DFT results

Crystal; Space group; Case; experiment; Method; Remark; Result
HfTi3O8; Cmmm, no. 65; biaxial ε_∥ = +1.5%, (100) plane; -; PBE+U; -; hole mass (harmonic mean over directions) 2.061 m_e
β-tridymite SiO2; P6_3/mmc, no. 194; biaxial ε_∥ = +0.8%, (10-10) plane; -; r2SCAN; doubtful; "hole mass (harmonic mean over directions) 1.460 m_e; energy relative to the unstrained cell 1.514 meV/atom"
HfZrCl8; P2, no. 3; biaxial ε_∥ = +3%, (001) plane; -; LDA; doubtful; hole mass (harmonic mean over directions) 2.134 m_e
LuAl3O6; R3, no. 146; fixed GaAl3O6 cell; -; PBEsol; doubtful; hole mass (harmonic mean over directions) 1.868 m_e
zinc blende GaN; F-43m, no. 216; -; GaN (phase not stated): hole mass 0.6 m_e (4 K); WC; -; hole mass (harmonic mean over directions) 0.349 m_e
InCu7O4; C2/m, no. 12; -0.5% [001] uniaxial strain; -; PBE; -; "hole mass (harmonic mean over directions) 1.446 m_e; energy relative to the unstrained cell 0.027 meV/atom; uniaxial stress, positive in tension -0.104 GPa"
BaPbSn2O6; I4mm, no. 107; fixed BaPbTi2O6 cell; -; LDA; doubtful; hole mass (harmonic mean over directions) 0.999 m_e
SnZnO2; P4mm, no. 99; pressure: 2 GPa; -; PBE+D3(BJ); doubtful; hole mass (harmonic mean over directions) 0.600 m_e
GeSi6; R3m, no. 160; -; -; GFN1-xTB (tight binding); -; hole mass (harmonic mean over directions) 0.289 m_e
MgGeN2; P3m1, no. 156; -; -; MS2; doubtful; hole mass (harmonic mean over directions) 0.420 m_e
Li2AuF5; Cmcm, no. 63; -; -; LDA; doubtful: it relaxed to a cell whose proportions differ from the given one's by over 8%; hole mass (harmonic mean over directions) 8.751 m_e
M'-YTaO4; P2/c; -; -; PBEsol; -; hole mass (harmonic mean over directions) 1.971 m_e
BaPbZr2O6; P4/mmm, no. 123; -; -; r2SCAN; doubtful; hole mass (harmonic mean over directions) 1.550 m_e
SiGe5N8; I-4; -; -; PBEsol; doubtful; hole mass (harmonic mean over directions) 1.415 m_e
GaAlO3; Cm, no. 8; -; -; BLYP+D3(BJ); -; hole mass (harmonic mean over directions) 3.464 m_e
BGaAlP3; Imm2, no. 44; -; -; PBEsol; -; hole mass (harmonic mean over directions) 0.279 m_e